Calculated properties

[MACE-MPA-0 (machine-learned potential)] NiAs-type ScTe (P63/mmc), +1% biaxial strain in the (11-20) plane: volume = 25.9 Å³/atom